{"compound": "short-circuited metal-ferroelectric-metal capacitor of P4mm PbTiO3(001) with SrO-terminated SrRuO3(001) as the metal", "system": "17 cation planes thick, ending in TiO2, cubic perovskite SrRuO3 strained to fit the film, abrupt single-domain model, with Al in place of all the outermost cations at its top interface, polarized toward the top interface, reached by spontaneous reversal from the opposite polarity, planes counted from the interface that the polarization points away from", "method": "r2SCAN+rVV10", "remark": "not checked against measurements", "out-of-plane component of the cation–anion relative polar displacement for cation layer 1 [Å]": 0.31, "out-of-plane component of the cation–anion relative polar displacement for cation layer 2 [Å]": 0.36, "out-of-plane component of the cation–anion relative polar displacement for cation layer 3 [Å]": 0.29, "out-of-plane component of the cation–anion relative polar displacement for cation layer 4 [Å]": 0.37, "out-of-plane component of the cation–anion relative polar displacement for cation layer 5 [Å]": 0.29, "out-of-plane component of the cation–anion relative polar displacement for cation layer 6 [Å]": 0.37}
{"compound": "short-circuited Ru(0001)/Pca2_1-Hf0.5Zr0.5O2(111)/Ru(0001) heterostructure", "system": "6 cation planes thick, ordered alloy, hcp Ru strained to fit the film, abrupt single-domain model, polarization counted from cubic fluorite, polarized from bottom to top, with one O vacancy just under cation plane 2 from the bottom (by its place in the cubic fluorite), on a site that is fourfold in the bulk, one per 45 Å², neutral cell, planes counted from the interface that the polarization points away from", "method": "r2SCAN+rVV10", "remark": "not checked against measurements", "out-of-plane component of the cation–anion relative polar displacement for cation layer 1 [Å]": -0.05, "out-of-plane component of the cation–anion relative polar displacement for cation layer 2 [Å]": 0.21, "out-of-plane component of the cation–anion relative polar displacement for cation layer 3 [Å]": 0.23, "out-of-plane component of the cation–anion relative polar displacement for cation layer 4 [Å]": 0.23, "out-of-plane component of the cation–anion relative polar displacement for cation layer 5 [Å]": 0.23, "out-of-plane component of the cation–anion relative polar displacement for cation layer 6 [Å]": 0.29}
{"compound": "short-circuited VN(001)/KNbO3(001)/VN(001) heterostructure with KNbO3 in the tetragonal P4mm phase", "system": "17 cation planes thick, ending in NbO2, rock-salt VN strained to fit the film, abrupt single-domain model, planes counted from the interface that the polarization points away from", "method": "r2SCAN+rVV10", "remark": "not checked against measurements", "out-of-plane component of the cation–anion relative polar displacement for cation layer 1 [Å]": 0.26, "out-of-plane component of the cation–anion relative polar displacement for cation layer 2 [Å]": 0.15, "out-of-plane component of the cation–anion relative polar displacement for cation layer 3 [Å]": 0.20, "out-of-plane component of the cation–anion relative polar displacement for cation layer 4 [Å]": 0.12, "out-of-plane component of the cation–anion relative polar displacement for cation layer 5 [Å]": 0.18, "out-of-plane component of the cation–anion relative polar displacement for cation layer 6 [Å]": 0.11}
{"compound": "tetragonal PbZr0.5Ti0.5O3(001) thin film (space group P4mm) with platinum (001) top and bottom electrodes shorted together", "system": "17 cation planes thick, ending in PbO, ordered alloy, fcc Pt strained to fit the film, abrupt single-domain model, planes counted from the interface that the polarization points away from", "method": "r2SCAN+rVV10", "remark": "not checked against measurements", "out-of-plane component of the cation–anion relative polar displacement for cation layer 1 [Å]": 0.51, "out-of-plane component of the cation–anion relative polar displacement for cation layer 2 [Å]": 0.32, "out-of-plane component of the cation–anion relative polar displacement for cation layer 3 [Å]": 0.46, "out-of-plane component of the cation–anion relative polar displacement for cation layer 4 [Å]": 0.34, "out-of-plane component of the cation–anion relative polar displacement for cation layer 5 [Å]": 0.46, "out-of-plane component of the cation–anion relative polar displacement for cation layer 6 [Å]": 0.35}
{"compound": "a shorted capacitor of wurtzite AlN (0001) between V(110) electrodes", "system": "8 cation planes thick, bcc V strained to fit the film, abrupt single-domain model, planes counted from the interface that the polarization points away from", "method": "r2SCAN+rVV10", "remark": "not checked against measurements", "out-of-plane component of the cation–anion relative polar displacement for cation layer 1 [Å]": 0.62, "out-of-plane component of the cation–anion relative polar displacement for cation layer 2 [Å]": 0.60, "out-of-plane component of the cation–anion relative polar displacement for cation layer 3 [Å]": 0.61, "out-of-plane component of the cation–anion relative polar displacement for cation layer 4 [Å]": 0.61, "out-of-plane component of the cation–anion relative polar displacement for cation layer 5 [Å]": 0.61, "out-of-plane component of the cation–anion relative polar displacement for cation layer 6 [Å]": 0.61}
{"compound": "short-circuited NiAl(001)/AlN(0001)/NiAl(001) capacitor with a wurtzite film and Al-terminated electrodes", "system": "8 cation monolayers, CsCl-structured NiAl epitaxially strained to the film, atomically sharp interfaces, single domain, layers counted from the interface P points away from", "method": "r2SCAN+rVV10", "remark": "not checked against measurements; the electrode is strained by up to 6.0%", "out-of-plane component of the cation–anion relative polar displacement for cation layer 1 [Å]": 0.61, "out-of-plane component of the cation–anion relative polar displacement for cation layer 2 [Å]": 0.60, "out-of-plane component of the cation–anion relative polar displacement for cation layer 3 [Å]": 0.60, "out-of-plane component of the cation–anion relative polar displacement for cation layer 4 [Å]": 0.60, "out-of-plane component of the cation–anion relative polar displacement for cation layer 5 [Å]": 0.60, "out-of-plane component of the cation–anion relative polar displacement for cation layer 6 [Å]": 0.60}
{"compound": "short-circuited RuAl(001)/Al0.67Sc0.33N(0001)/RuAl(001) capacitor with a wurtzite film and Ru-terminated electrodes", "system": "8 cation planes thick, ordered alloy with zigzag chains of the rarer cation, CsCl-type RuAl strained to fit the film, abrupt single-domain model, planes counted from the interface that the polarization points away from", "method": "r2SCAN+rVV10", "remark": "not checked against measurements; the electrode is strained by up to 5.5%", "out-of-plane component of the cation–anion relative polar displacement for cation layer 1 [Å]": 0.47, "out-of-plane component of the cation–anion relative polar displacement for cation layer 2 [Å]": 0.48, "out-of-plane component of the cation–anion relative polar displacement for cation layer 3 [Å]": 0.48, "out-of-plane component of the cation–anion relative polar displacement for cation layer 4 [Å]": 0.48, "out-of-plane component of the cation–anion relative polar displacement for cation layer 5 [Å]": 0.48, "out-of-plane component of the cation–anion relative polar displacement for cation layer 6 [Å]": 0.48}
{"compound": "wurtzite AlN(0001) thin film sandwiched between VN(110) electrodes under short-circuit conditions", "system": "8 cation monolayers, rocksalt VN epitaxially strained to the film, atomically sharp interfaces, monodomain, layers counted along P", "method": "r2SCAN+rVV10", "remark": "not checked against measurements; the electrode is strained by up to 7.3%; an electrode reconstructed", "out-of-plane component of the cation–anion relative polar displacement for cation layer 1 [Å]": 0.58, "out-of-plane component of the cation–anion relative polar displacement for cation layer 2 [Å]": 0.57, "out-of-plane component of the cation–anion relative polar displacement for cation layer 3 [Å]": 0.58, "out-of-plane component of the cation–anion relative polar displacement for cation layer 4 [Å]": 0.58, "out-of-plane component of the cation–anion relative polar displacement for cation layer 5 [Å]": 0.58, "out-of-plane component of the cation–anion relative polar displacement for cation layer 6 [Å]": 0.58}